First-principles data

formula	symmetry	theory	remark	result
Pt3Si	Pnma	r2SCAN with spin–orbit coupling	The undoped crystal's own electrons and holes change the coefficient by 10 μV/K or more up to 10²¹ per cm³ at 300 K, up to 10²¹ at 600 K and up to 10²¹ at 900 K, and the second set's often at heavier doping and lower temperature too. Those values hang on the overlap, and on giving electrons and holes the same relaxation time	intrinsic electrical conductivity in the c direction divided by the relaxation time at 300 K 110 ×10¹⁸ per Ω m s; intrinsic electrical conductivity in the c direction divided by the relaxation time at 600 K 120 ×10¹⁸ per Ω m s; intrinsic electrical conductivity in the c direction divided by the relaxation time at 900 K 130 ×10¹⁸ per Ω m s
CaSn<sub>4</sub>Se<sub>5</sub>	Immm	HSE06 with spin–orbit coupling	-	intrinsic electrical conductivity divided by the relaxation time at 300 K 0.015 ×10¹⁸ per Ω m s; intrinsic electrical conductivity divided by the relaxation time at 600 K 0.41 ×10¹⁸ per Ω m s; intrinsic electrical conductivity divided by the relaxation time at 900 K 1.6 ×10¹⁸ per Ω m s
WC-type NbN	-	HSE06 with spin–orbit coupling	-	conductivity-to-relaxation-time ratio (undoped, a direction, 300 K) 18 ×10¹⁸ per Ω m s; conductivity-to-relaxation-time ratio (undoped, a direction, 600 K) 21 ×10¹⁸ per Ω m s; conductivity-to-relaxation-time ratio (undoped, a direction, 900 K) 26 ×10¹⁸ per Ω m s; intrinsic electrical conductivity in the c direction divided by the relaxation time at 300 K 14 ×10¹⁸ per Ω m s; intrinsic electrical conductivity in the c direction divided by the relaxation time at 600 K 15 ×10¹⁸ per Ω m s; intrinsic electrical conductivity in the c direction divided by the relaxation time at 900 K 18 ×10¹⁸ per Ω m s
InMo<sub>3</sub>Se<sub>3</sub>	P6<sub>3</sub>/m	HSE06 with spin–orbit coupling	-	intrinsic electrical conductivity divided by the relaxation time at 300 K 65 ×10¹⁸ per Ω m s; intrinsic electrical conductivity divided by the relaxation time at 600 K 75 ×10¹⁸ per Ω m s; intrinsic electrical conductivity divided by the relaxation time at 900 K 77 ×10¹⁸ per Ω m s
CuNbO<sub>3</sub>	P2<sub>1</sub>/c	r2SCAN with spin–orbit coupling	The undoped crystal's own electrons and holes change the coefficient by 10 μV/K or more up to 10¹⁸ per cm³ at 600 K and up to 10²⁰ at 900 K, and the second set's often at heavier doping and lower temperature too. Those values, of which some even have their sign reversed, hang on the gap, and on giving electrons and holes the same relaxation time. r2SCAN usually makes a gap too narrow. HSE06 gives these bands a gap of 1.80 eV	undoped electrical conductivity over relaxation time along the best-conducting direction at 600 K 0.0070 ×10¹⁸ per Ω m s; undoped electrical conductivity over relaxation time along the best-conducting direction at 900 K 0.18 ×10¹⁸ per Ω m s; second-largest eigenvalue of the σ/τ tensor at zero doping and 600 K 0.0069 ×10¹⁸ per Ω m s; second-largest eigenvalue of the σ/τ tensor at zero doping and 900 K 0.17 ×10¹⁸ per Ω m s; undoped electrical conductivity normalised by relaxation time τ (third principal axis, 600 K) 0.0027 ×10¹⁸ per Ω m s; undoped electrical conductivity normalised by relaxation time τ (third principal axis, 900 K) 0.086 ×10¹⁸ per Ω m s
Ca<sub>2</sub>Ga<sub>2</sub>Se<sub>2</sub>S<sub>3</sub>	P-3m1	r2SCAN with spin–orbit coupling	-	intrinsic electrical conductivity divided by the relaxation time at 900 K 0.0021 ×10¹⁸ per Ω m s
Cu2O3	Fdd2	r2SCAN with spin–orbit coupling	The undoped crystal's own electrons and holes change the coefficient by 10 μV/K or more up to 10¹⁸ per cm³ at 300 K, up to 10²⁰ at 600 K and up to 10²¹ at 900 K, and the second set's often at heavier doping and lower temperature too. Those values, of which some even have their sign reversed, hang on the gap, and on giving electrons and holes the same relaxation time. r2SCAN usually makes a gap too narrow. HSE06 gives these bands a gap of 1.52 eV; The holes are so heavy that they may hop rather than move in bands, which the calculation assumes	intrinsic electrical conductivity in the c direction divided by the relaxation time at 300 K 0.0061 ×10¹⁸ per Ω m s; intrinsic electrical conductivity in the c direction divided by the relaxation time at 600 K 0.78 ×10¹⁸ per Ω m s; intrinsic electrical conductivity in the c direction divided by the relaxation time at 900 K 4.2 ×10¹⁸ per Ω m s
CuVO<sub>4</sub>	Imma	HSE06 with spin–orbit coupling	-	intrinsic electrical conductivity divided by the relaxation time at 900 K 0.00014 ×10¹⁸ per Ω m s
Cu<sub>2</sub>BeGeS<sub>4</sub>	I-42m	r2SCAN with spin–orbit coupling	The undoped crystal's own electrons and holes change the coefficient by 10 μV/K or more up to 10¹⁸ per cm³ at 600 K and up to 10¹⁹ at 900 K, and the second set's often at heavier doping and lower temperature too. Those values, of which some even have their sign reversed, hang on the gap, and on giving electrons and holes the same relaxation time. r2SCAN usually makes a gap too narrow. HSE06 gives these bands a gap of 1.53 eV	conductivity-to-relaxation-time ratio (undoped, a direction, 600 K) 0.012 ×10¹⁸ per Ω m s; conductivity-to-relaxation-time ratio (undoped, a direction, 900 K) 0.22 ×10¹⁸ per Ω m s; intrinsic electrical conductivity in the c direction divided by the relaxation time at 600 K 0.0061 ×10¹⁸ per Ω m s; intrinsic electrical conductivity in the c direction divided by the relaxation time at 900 K 0.092 ×10¹⁸ per Ω m s
Y<sub>2</sub>C<sub>3</sub>	I-43d	r2SCAN with spin–orbit coupling	The undoped crystal's own electrons and holes change the coefficient by 10 μV/K or more up to 10²¹ per cm³ at 300 K, up to 10²¹ at 600 K and up to 10²¹ at 900 K, and the second set's often at heavier doping and lower temperature too. Those values, of which some even have their sign reversed, hang on the overlap, and on giving electrons and holes the same relaxation time. r2SCAN can close a real gap. HSE06 gives these bands no gap	intrinsic electrical conductivity divided by the relaxation time at 300 K 38 ×10¹⁸ per Ω m s; intrinsic electrical conductivity divided by the relaxation time at 600 K 46 ×10¹⁸ per Ω m s; intrinsic electrical conductivity divided by the relaxation time at 900 K 55 ×10¹⁸ per Ω m s
HfTi<sub>2</sub>Ni<sub>2</sub>Pd<sub>2</sub>As<sub>4</sub>	Pm	HSE06 with spin–orbit coupling	-	undoped electrical conductivity normalised by relaxation time τ (third principal axis, 300 K) 7.6 ×10¹⁸ per Ω m s; undoped electrical conductivity normalised by relaxation time τ (third principal axis, 600 K) 8.3 ×10¹⁸ per Ω m s; undoped electrical conductivity normalised by relaxation time τ (third principal axis, 900 K) 9.6 ×10¹⁸ per Ω m s
La<sub>4</sub>N<sub>2</sub>S<sub>3</sub>	Pnnm	r2SCAN with spin–orbit coupling	-	conductivity-to-relaxation-time ratio (undoped, a direction, 900 K) 0.0018 ×10¹⁸ per Ω m s; intrinsic σ/τ along b at 900 K 0.00048 ×10¹⁸ per Ω m s; intrinsic electrical conductivity in the c direction divided by the relaxation time at 900 K 0.0015 ×10¹⁸ per Ω m s
IrAl<sub>3</sub>	P6<sub>3</sub>/mmc	HSE06 with spin–orbit coupling	-	intrinsic electrical conductivity divided by the relaxation time at 300 K 220 ×10¹⁸ per Ω m s; intrinsic electrical conductivity divided by the relaxation time at 600 K 220 ×10¹⁸ per Ω m s; intrinsic electrical conductivity divided by the relaxation time at 900 K 220 ×10¹⁸ per Ω m s
spinel ZnSc<sub>2</sub>S<sub>4</sub>	-	HSE06 with spin–orbit coupling	-	intrinsic electrical conductivity divided by the relaxation time at 900 K 0.00042 ×10¹⁸ per Ω m s
Ge<sub>5</sub>Se<sub>4</sub>S	C2/m	HSE06 with spin–orbit coupling	-	undoped electrical conductivity over relaxation time along the best-conducting direction at 300 K 0.099 ×10¹⁸ per Ω m s; undoped electrical conductivity over relaxation time along the best-conducting direction at 600 K 1.1 ×10¹⁸ per Ω m s; undoped electrical conductivity over relaxation time along the best-conducting direction at 900 K 3.4 ×10¹⁸ per Ω m s; second-largest eigenvalue of the σ/τ tensor at zero doping and 300 K 0.094 ×10¹⁸ per Ω m s; second-largest eigenvalue of the σ/τ tensor at zero doping and 600 K 1.1 ×10¹⁸ per Ω m s; second-largest eigenvalue of the σ/τ tensor at zero doping and 900 K 3.4 ×10¹⁸ per Ω m s
Cu<sub>2</sub>CdGeTe<sub>2</sub>S<sub>2</sub>	C2	r2SCAN with spin–orbit coupling	The undoped crystal's own electrons and holes change the coefficient by 10 μV/K or more up to 10¹⁸ per cm³ at 600 K and up to 10¹⁹ at 900 K, and the second set's often at heavier doping and lower temperature too. Those values, of which some even have their sign reversed, hang on the gap, and on giving electrons and holes the same relaxation time. r2SCAN usually makes a gap too narrow. HSE06 gives these bands a gap of 0.97 eV	undoped electrical conductivity normalised by relaxation time τ (third principal axis, 300 K) 0.00068 ×10¹⁸ per Ω m s; undoped electrical conductivity normalised by relaxation time τ (third principal axis, 600 K) 0.074 ×10¹⁸ per Ω m s; undoped electrical conductivity normalised by relaxation time τ (third principal axis, 900 K) 0.49 ×10¹⁸ per Ω m s